Calculated properties

Within MACE-MPA-0 (machine-learned potential), Zn2Rh3Cr (P4/mmm, tetragonal) is found to have an elastic tensor component C44 of 101.3 GPa, a Poisson's ratio (Hill) of 0.344, a longitudinal sound velocity v_l (polycrystalline) of 4.998 km/s, an aggregate shear-wave velocity V_S of 2.440 km/s and an elastic Debye temperature θ_D of 340.4 K. ZnAs2 (I4122) was studied in PBEsol, where its elastic tensor component C44 equals 43.27 GPa and its Poisson's ratio (Hill) equals 0.266. InAuHf2 (I4/mmm, tetragonal) was studied in PET-OMat-S (machine-learned potential), where its elastic tensor component C44 equals 74.62 GPa, its frequency of the highest optical mode at Γ in the computed cell equals 162.1 cm^-1, its Poisson's ratio (Hill) equals 0.345, its longitudinal sound velocity v_l (polycrystalline) equals 3.499 km/s, its aggregate shear-wave velocity V_S equals 1.702 km/s and its elastic Debye temperature θ_D equals 208.8 K. Within SevenNet-l3i5 (machine-learned potential), Co2LaBC (I4mm, tetragonal) is found to have an elastic tensor component C44 of 27.51 GPa, a frequency of the highest optical mode at Γ in the computed cell of 532.7 cm^-1, a Poisson's ratio (Hill) of 0.334, a longitudinal sound velocity v_l (polycrystalline) of 5.380 km/s, an aggregate shear-wave velocity V_S of 2.684 km/s and an elastic Debye temperature θ_D of 381.7 K. Within PET-OMat-S (machine-learned potential), AlFe3Ge2 (P4/mmm, tetragonal) is found to have an elastic tensor component C44 of 61.32 GPa, a frequency of the highest optical mode at Γ in the computed cell of 350.5 cm^-1, a Poisson's ratio (Hill) of 0.308, a longitudinal sound velocity v_l (polycrystalline) of 5.949 km/s, an aggregate shear-wave velocity V_S of 3.131 km/s and an elastic Debye temperature θ_D of 456.9 K. Cd2Au2ScY (P4/mmm, tetragonal) (1 + 1 superlattice) was studied in PET-OMat-S (machine-learned potential), where its elastic tensor component C44 equals 28.85 GPa, its frequency of the highest optical mode at Γ in the computed cell equals 179.4 cm^-1 and its Poisson's ratio (Hill) equals 0.351. CdAgLaP2 (P3m1, trigonal) was studied in PET-OMat-S (machine-learned potential), where its elastic tensor component C44 equals 24.93 GPa, its Poisson's ratio (Hill) equals 0.290, its longitudinal sound velocity v_l (polycrystalline) equals 4.369 km/s, its aggregate shear-wave velocity V_S equals 2.375 km/s and its elastic Debye temperature θ_D equals 278.5 K. Within SevenNet-l3i5 (machine-learned potential), Hf3N (R-3c, rhombohedral) is found to have an elastic tensor component C44 of 49.38 GPa, a Poisson's ratio (Hill) of 0.341, a longitudinal sound velocity v_l (polycrystalline) of 3.919 km/s, an aggregate shear-wave velocity V_S of 1.925 km/s and an elastic Debye temperature θ_D of 248.2 K. Within MACE-MPA-0 (machine-learned potential), DyH3 (dysprosium trihydride) (P6_3/mmc, hexagonal) is found to have an elastic tensor component C44 of 45.71 GPa, a frequency of the highest optical mode at Γ in the computed cell of 1364 cm^-1, a Poisson's ratio (Hill) of 0.216, a longitudinal sound velocity v_l (polycrystalline) of 5.069 km/s, an aggregate shear-wave velocity V_S of 3.050 km/s and an elastic Debye temperature θ_D of 474.4 K. As measured, AlAs (F-43m) has a Poisson's ratio of 0.27 and a longitudinal speed of sound of 5.7 km/s (approximate, derived from GaAs/AlAs superlattice line frequencies with elastic model, along growth axis, Raman folded acoustic phonons). As measured, AlAs (cubic, F-43m) has a Debye temperature of 417 K (300 K). Within PET-OMAD-S (machine-learned potential), NiAs-type AlAs (P63/mmc) is found to have an elastic tensor component C44 of 18.78 GPa, a Poisson's ratio (Hill) of 0.349, a longitudinal sound velocity v_l (polycrystalline) of 5.066 km/s, an aggregate shear-wave velocity V_S of 2.440 km/s and an elastic Debye temperature θ_D of 311.5 K. Within r²SCAN, FeCu3S4 (P-43m, cubic) is found to have an elastic tensor component C44 of 20.26 GPa, a frequency of the highest optical mode at Γ in the computed cell of 353.7 cm^-1, a maximum local spin moment of 2.940 μB, a local orbital moment on the most magnetic species of 0.011 μB, a Poisson's ratio (Hill) of 0.275 and a longitudinal sound velocity v_l (polycrystalline) of 4.256 km/s. Within PET-OMat-S (machine-learned potential), Nb2PB (P63/mmc) is found to have an elastic tensor component C44 of 184.6 GPa, a frequency of the highest optical mode at Γ in the computed cell of 606.0 cm^-1, a Poisson's ratio (Hill) of 0.213, a longitudinal sound velocity v_l (polycrystalline) of 7.563 km/s, an aggregate shear-wave velocity V_S of 4.564 km/s and an elastic Debye temperature θ_D of 618.7 K. Within PET-MAD-S 1.6 (machine-learned potential), NbTaSc2N4 (R3m, rhombohedral) (1 + 1 superlattice) is found to have an elastic tensor component C44 of 166.5 GPa, a Poisson's ratio (Hill) of 0.207, a longitudinal sound velocity v_l (polycrystalline) of 7.937 km/s, an aggregate shear-wave velocity V_S of 4.824 km/s and an elastic Debye temperature θ_D of 714.9 K. Ti2MoCu (P4/mmm) was studied in PET-OMat-S (machine-learned potential), where its elastic tensor component C44 equals 23.71 GPa, its Poisson's ratio (Hill) equals 0.378, its longitudinal sound velocity v_l (polycrystalline) equals 5.205 km/s, its aggregate shear-wave velocity V_S equals 2.308 km/s and its elastic Debye temperature θ_D equals 312.5 K. Within PET-OMAD-S (machine-learned potential), Y2ScGaC (P4/mmm) is found to have an elastic tensor component C44 of 67.29 GPa, a Poisson's ratio (Hill) of 0.167, a longitudinal sound velocity v_l (polycrystalline) of 6.081 km/s, an aggregate shear-wave velocity V_S of 3.845 km/s and an elastic Debye temperature θ_D of 459.4 K. BiInMnHf6 (P-6, hexagonal) was studied in MACE-MPA-0 (machine-learned potential), where its elastic tensor component C44 equals 71.31 GPa, its frequency of the highest optical mode at Γ in the computed cell equals 229.2 cm^-1, its Poisson's ratio (Hill) equals 0.315, its longitudinal sound velocity v_l (polycrystalline) equals 3.679 km/s, its aggregate shear-wave velocity V_S equals 1.913 km/s and its elastic Debye temperature θ_D equals 229.9 K. Within PET-MAD-S 1.6+D3(BJ) (machine-learned potential), Zn4SSeTe2 (I-4) is found to have an elastic tensor component C44 of 37.88 GPa, a Poisson's ratio (Hill) of 0.296, a longitudinal sound velocity v_l (polycrystalline) of 4.182 km/s, an aggregate shear-wave velocity V_S of 2.252 km/s and an elastic Debye temperature θ_D of 259.0 K. Within PET-MAD-S 1.6 (machine-learned potential), BiIn4Au4Sb (P-3m1, trigonal) (1 + 1 superlattice) is found to have an elastic tensor component C44 of 12.86 GPa, a Poisson's ratio (Hill) of 0.426, a longitudinal sound velocity v_l (polycrystalline) of 2.734 km/s, an aggregate shear-wave velocity V_S of 0.980 km/s and an elastic Debye temperature θ_D of 114.4 K. Within PET-OMat-S (machine-learned potential), NbZrC (P-3m1, trigonal) (2 + 2 superlattice) is found to have an elastic tensor component C44 of 31.44 GPa, a Poisson's ratio (Hill) of 0.348, a longitudinal sound velocity v_l (polycrystalline) of 5.873 km/s, an aggregate shear-wave velocity V_S of 2.836 km/s and an elastic Debye temperature θ_D of 379.5 K. Within PET-OMAD-S (machine-learned potential), MoNbB4 (P6/mmm, hexagonal) (1 + 1 superlattice) is found to have an elastic tensor component C44 of 191.2 GPa, a Poisson's ratio (Hill) of 0.230, a longitudinal sound velocity v_l (polycrystalline) of 8.310 km/s, an aggregate shear-wave velocity V_S of 4.923 km/s and an elastic Debye temperature θ_D of 785.1 K. Within PET-OMAD-S (machine-learned potential), Bi2SnAl2 (I4/mmm, tetragonal) is found to have an elastic tensor component C44 of 10.90 GPa, a frequency of the highest optical mode at Γ in the computed cell of 276.0 cm^-1, a Poisson's ratio (Hill) of 0.408, a longitudinal sound velocity v_l (polycrystalline) of 3.009 km/s, an aggregate shear-wave velocity V_S of 1.184 km/s and an elastic Debye temperature θ_D of 135.1 K. Within MACE-MPA-0 (machine-learned potential), Ga2CdZnO5 (R3m, rhombohedral) (1 + 1 superlattice) is found to have an elastic tensor component C44 of 28.95 GPa, a frequency of the highest optical mode at Γ in the computed cell of 576.9 cm^-1, a Poisson's ratio (Hill) of 0.395, a longitudinal sound velocity v_l (polycrystalline) of 5.495 km/s, an aggregate shear-wave velocity V_S of 2.288 km/s and an elastic Debye temperature θ_D of 334.5 K. Within PET-OMat-S (machine-learned potential), CaSi2 (I41/amd) is found to have an elastic tensor component C44 of 31.74 GPa, a Poisson's ratio (Hill) of 0.304, a longitudinal sound velocity v_l (polycrystalline) of 6.299 km/s, an aggregate shear-wave velocity V_S of 3.341 km/s and an elastic Debye temperature θ_D of 403.1 K. MgAs2 (I4_122, tetragonal) was studied in HSE06, where its elastic tensor component C44 equals 27.05 GPa and its Poisson's ratio (Hill) equals 0.292.